Calculated properties

HgIn2GeN4 [I-42m] by DFT-r2SCAN => ρ 7.99 g cm⁻³, energy relative to the most stable decomposition products 181 meV per atom, energy of cohesion 3.46 eV/atom, density of states at the Fermi energy 0.00 per eV per atom
NiAs-type IrSn by DFT-r2SCAN => ρ 13.30 g cm⁻³, energy relative to the most stable decomposition products -20 meV per atom, energy of cohesion 5.45 eV/atom, density of states at the Fermi energy 0.37 per eV per atom
Sc2SiSe [I41/amd] by DFT-HSE06 => ρ 4.00 g cm⁻³, energy relative to the most stable decomposition products 46 meV per atom
tetragonal Mg15CrS16 [I4/mmm] by r2SCANh => ρ 2.74 g cm⁻³, energy relative to the most stable decomposition products 6 meV per atom
orthorhombic AgNb14O36 [Immm] by DFT-r2SCAN => ρ 4.58 g cm⁻³, energy relative to the most stable decomposition products 19 meV per atom, energy of cohesion 6.59 eV/atom, density of states at the Fermi energy 0.07 per eV per atom
hexagonal MgZr4N3 [P6_3/mmc], no spin by DFT-r2SCAN => ρ 5.97 g cm⁻³, energy of cohesion 6.32 eV/atom, density of states at the Fermi energy 0.494 per eV per atom
monoclinic SrWN3 [P2_1/c] by r2SCAN+rVV10 => ρ 6.17 g cm⁻³, energy relative to the most stable decomposition products 103 meV per atom, energy of cohesion 5.76 eV/atom
orthorhombic BaNiF4 [Cmc2_1] by r2SCAN+U => ρ 5.16 g cm⁻³, energy relative to the most stable decomposition products 2 meV per atom
tetragonal La2CuAl7 [I4/mmm] by DFT-r2SCAN => ρ 4.32 g cm⁻³, energy relative to the most stable decomposition products -7 meV per atom, energy of cohesion 4.15 eV/atom, density of states at the Fermi energy 0.27 per eV per atom
tetragonal KInTe2 [I4/mcm], no spin by r2SCAN+rVV10 => ρ 5.01 g cm⁻³, energy of cohesion 3.03 eV/atom
triclinic Ca4Ti4O11 [P1] by r2SCAN+U => ρ 3.87 g cm⁻³, energy relative to the most stable decomposition products 72 meV per atom
hexagonal ErFe3Ge2 [P6_3/mmc] by DFT-r2SCAN => ρ 8.51 g cm⁻³, energy relative to the most stable decomposition products 21 meV per atom, density of states at the Fermi energy 0.59 per eV per atom
orthorhombic Pd5Al2Si [Pbam] by DFT (LDA) => ρ 9.33 g cm⁻³, energy relative to the most stable decomposition products 23 meV per atom, density of states at the Fermi energy 0.38 per eV per atom
rhombohedral HgAl4P4Se [R3m] by r2SCAN+rVV10 => ρ 3.91 g cm⁻³, energy relative to the most stable decomposition products 33 meV per atom, energy of cohesion 3.88 eV/atom
cubic SnGe26Te27 [Fm-3m] by HSEsol => ρ 6.49 g cm⁻³, energy relative to the most stable decomposition products 31 meV per atom
La10Bi8O27 [P1] by DFT-r2SCAN => ρ 7.10 g cm⁻³, energy relative to the most stable decomposition products 3 meV per atom, energy of cohesion 5.65 eV/atom
rhombohedral MgSnF6 [R-3] by r2SCAN+rVV10 => ρ 4.21 g cm⁻³, energy relative to the most stable decomposition products -87 meV per atom, energy of cohesion 4.54 eV/atom
monoclinic Ca5CuO6 [C2/m] by r2SCAN+U => ρ 3.81 g cm⁻³, energy relative to the most stable decomposition products 79 meV per atom
monoclinic Pb16Zn4Ti4Nb7AsO48 [Cm] by DFT-r2SCAN => ρ 8.05 g cm⁻³, energy relative to the most stable decomposition products 46 meV per atom, energy of cohesion 5.29 eV/atom
wolframite-type MnMoO4 [P2/c] by DFT-r2SCAN => ρ 5.32 g cm⁻³, energy relative to the most stable decomposition products -58 meV per atom, energy of cohesion 5.53 eV/atom; vs measured: MnMoO4 (monoclinic, C2/m): density = 4.05 g/cm³ (298 K)
triclinic Au(SeO3)Cl [P-1] by r2SCAN+rVV10 => ρ 5.67 g cm⁻³, energy relative to the most stable decomposition products -20 meV per atom, energy of cohesion 3.30 eV/atom
rock-salt LaSb by r2SCAN+rVV10 => ρ 6.21 g cm⁻³, energy of cohesion 5.03 eV/atom, density of states at the Fermi energy 0.072 per eV per atom; vs measured: cohesive energy = 913 kJ/mol (heats of formation)
tetragonal Cu3Be [P4/mmm] by DFT-r2SCAN => ρ 7.90 g cm⁻³, energy relative to the most stable decomposition products 11 meV per atom, energy of cohesion 3.92 eV/atom, density of states at the Fermi energy 0.27 per eV per atom
tetragonal Pd5TlSe [P4/mmm] by DFT-r2SCAN => ρ 11.45 g cm⁻³, energy relative to the most stable decomposition products 5 meV per atom, energy of cohesion 3.84 eV/atom, density of states at the Fermi energy 0.44 per eV per atom
orthorhombic Ce3As2S [Immm] by DFT-r2SCAN => ρ 6.14 g cm⁻³, energy relative to the most stable decomposition products -4 meV per atom, energy of cohesion 5.41 eV/atom, density of states at the Fermi energy 0.39 per eV per atom
tetragonal Lu2Ag2Sn [P4/mbm] by DFT-r2SCAN => ρ 10.14 g cm⁻³, energy relative to the most stable decomposition products 87 meV per atom, energy of cohesion 3.94 eV/atom, density of states at the Fermi energy 0.35 per eV per atom
trigonal Li2GeF6 [P321] by DFT-r2SCAN => ρ 3.60 g cm⁻³, energy relative to the most stable decomposition products -68 meV per atom, energy of cohesion 4.33 eV/atom
rhombohedral Nb3MoSe8 [R3m] by r2SCAN+rVV10 => ρ 6.37 g cm⁻³, energy relative to the most stable decomposition products 15 meV per atom, energy of cohesion 4.92 eV/atom
hexagonal TbIrIn [P-62m] by DFT-r2SCAN => ρ 12.13 g cm⁻³, energy relative to the most stable decomposition products -12 meV per atom, density of states at the Fermi energy 0.62 per eV per atom
hexagonal NiNb4Se8 [P6_3/mmc] by r2SCAN+rVV10 => ρ 6.78 g cm⁻³, energy relative to the most stable decomposition products -13 meV per atom, energy of cohesion 5.09 eV/atom, density of states at the Fermi energy 0.32 per eV per atom
Ni3Sn-type Sc3In by DFT-r2SCAN => ρ 4.48 g cm⁻³, energy relative to the most stable decomposition products -24 meV per atom, energy of cohesion 4.00 eV/atom, density of states at the Fermi energy 0.78 per eV per atom; vs measured: density = 4.38 g/cm³ (hexagonal)
Ni7B3 [P63mc] by revTPSS => ρ 8.33 g cm⁻³, density of states at the Fermi energy 0.50 per eV per atom